DFT results

crystal; space group; system; theory; remark; result
monoclinic Cu₁₂Sr; #12; neutral point defect V_Cu (12-fold site), supercell size: 26 atoms; BEEF-vdW; -; density of states within about 0.4 eV of the Fermi energy 0.327 states/eV per atom
GaAl5; P-3m1; Ge substituting for Ga, 1 in 4; PBEsol; -; density of states within about 0.4 eV of the Fermi energy 0.414 states/eV per atom
trigonal CMoV; #156; neutral point defect v_Mo, supercell size: 27 atoms; LDA; -; density of states within about 0.4 eV of the Fermi energy 0.566 states/eV per atom
orthorhombic Au₃Pd; #25; neutral point defect Pd_Au (site 2 of 3), supercell size: 32 atoms; r2SCAN+D3(BJ); -; density of states within about 0.4 eV of the Fermi energy 0.356 states/eV per atom
tetragonal La₂Pd₅Zn₂; #123; -; r²SCAN; -; density of states within about 0.4 eV of the Fermi energy 0.427 states/eV per atom
trigonal GaMgSc; #157; neutral point defect V_Sc, supercell size: 27 atoms; r²SCAN; -; density of states within about 0.4 eV of the Fermi energy 0.447 states/eV per atom
rhombohedral lithium ytterbium sulfide (LiYbS₂); #166; point defect Cl_S, 1 of 14 replaced; r²SCAN; doubtful; density of states within about 0.4 eV of the Fermi energy 2.923 states/eV per atom
1T-niobium(IV) sulfide; -; point defect Bi_S, 1 of 18 replaced; r2SCAN+rVV10; -; density of states within about 0.4 eV of the Fermi energy 0.457 states/eV per atom
cubic F₆LiRb₂V; #225; -; r²SCAN; doubtful: the average over energy may be far from the value at the Fermi level itself, and can even change the other way; density of states within about 0.4 eV of the Fermi energy 0.418 states/eV per atom
L12 NbRu3; Pm-3m; Zn substituting for Nb, 1 in 8; r²SCAN; -; density of states within about 0.4 eV of the Fermi energy 1.071 states/eV per atom
D019 Co₃W; -; point defect Al_Co, 1 of 18 replaced; BEEF-vdW; -; "density of states within about 0.4 eV of the Fermi energy 0.863 states/eV per atom; spin polarization near the Fermi level -1.87 %; cell spin magnetic moment 2.321 μ_B; max. atomic spin moment ms 0.319 μ_B"
orthorhombic ordered BaAg₂Sb₀.₅As₁.₅; #21; point defect Ge_As (5-fold site), 1 of 9 replaced; r²SCAN; -; density of states within about 0.4 eV of the Fermi energy 0.322 states/eV per atom
V4W3Mn; P4/mmm; neutral W vacancy (8-fold site), 32-atom cell; LDA; -; density of states within about 0.4 eV of the Fermi energy 0.820 states/eV per atom
Ba3NbTi2O9; P-3m1; neutral O vacancy (next to 1 Nb and 1 Ti), 30-atom cell; MS1; -; density of states within about 0.4 eV of the Fermi energy 0.284 states/eV per atom
ZrPdAg; P63/mmc; neutral Zr-on-Pd antisite, 36-atom cell; HSE06; -; density of states within about 0.4 eV of the Fermi energy 0.608 states/eV per atom
tetragonal Ag₃Al₄Ba₂Ga; #115; -; HSE06; -; density of states within about 0.4 eV of the Fermi energy 0.484 states/eV per atom
tetragonal ordered LaGa₀.₅Al₃.₅; #99; point defect Y_La (next to 12 Al and 4 Ga), 1 of 8 replaced; r²SCAN; -; density of states within about 0.4 eV of the Fermi energy 0.432 states/eV per atom
tetragonal AgGe₂PdSr; #119; point defect Sb_Ge, 1 of 10 replaced; PBEsol; -; density of states within about 0.4 eV of the Fermi energy 0.424 states/eV per atom
monoclinic CGe₅Si₂; #6; point defect Sb_Ge (site 3 of 5), 1 of 20 replaced; r2SCAN+SOC; -; density of states within about 0.4 eV of the Fermi energy 0.102 states/eV per atom
monoclinic C₃Ge₈Sn₃; #8; neutral point defect Geᵢ, supercell size: 42 atoms; HISS; -; density of states within about 0.4 eV of the Fermi energy 0.127 states/eV per atom
monoclinic CuGe₂Sr; #11; -; r²SCAN; -; density of states within about 0.4 eV of the Fermi energy 0.319 states/eV per atom
TaRh6Pt5; Cmmm; neutral Pt vacancy (site 2 of 3), 36-atom cell; HSE06; -; density of states within about 0.4 eV of the Fermi energy 0.751 states/eV per atom
tetragonal AgAu₈Zn₅; #82; point defect In_Zn (site 1 of 2), 1 of 10 replaced; LDA; -; density of states within about 0.4 eV of the Fermi energy 0.274 states/eV per atom
TaNbNi8Al2; P-4m2; -; BEEF-vdW; -; density of states within about 0.4 eV of the Fermi energy 0.877 states/eV per atom
AlB2-type yttrium diboride; -; point defect Ta_Y, 1 of 8 replaced; mBEEF; -; density of states within about 0.4 eV of the Fermi energy 0.230 states/eV per atom
tetragonal CCoMgNi₂; #123; neutral point defect V_Co, supercell size: 30 atoms; BEEF-vdW; -; density of states within about 0.4 eV of the Fermi energy 0.618 states/eV per atom
Pd3Ni4Ge4; Imm2; Si substituting for Ge (9-fold site), 1 in 12; PBEsol; -; density of states within about 0.4 eV of the Fermi energy 0.427 states/eV per atom
FeCoPd2P2; P-4m2; -; r²SCAN; -; "density of states within about 0.4 eV of the Fermi energy 0.531 states/eV per atom; shear modulus (VRH average) 65.27 GPa; Young's modulus (Voigt–Reuss–Hill average) 175.9 GPa; elastic tensor component C11 274.0 GPa; elastic tensor component C12 139.3 GPa; elastic tensor component C13 135.5 GPa"
orthorhombic GeMoSiTi; #25; point defect Bi_Ge, 1 of 8 replaced; vdW-DF3-opt1; -; density of states within about 0.4 eV of the Fermi energy 0.700 states/eV per atom
SrY2Sn9; P4/mmm; neutral Sn vacancy (site 3 of 4), 24-atom cell; BEEF-vdW; -; density of states within about 0.4 eV of the Fermi energy 0.512 states/eV per atom
monoclinic B₆MnV; #8; -; mTASK; -; "density of states within about 0.4 eV of the Fermi energy 0.191 states/eV per atom; spin polarization near the Fermi level 29.17 %; max. atomic spin moment ms 2.252 μ_B"
trigonal Al₄Mo₃N₄Ti₅; #156; point defect Ga_Al (site 3 of 4), x_Ga = 8.33%; TASK; -; density of states within about 0.4 eV of the Fermi energy 0.479 states/eV per atom